- lanthanum at the Σ5 (310)[001] symmetric tilt grain boundary in fcc copper, 0.81 nm² per solute atom: r²SCAN (remark: this method missed its lab check) segregation energy at the most stable site, relative to a substitutional site in bulk Cu (negative = favorable segregation) -2.64 eV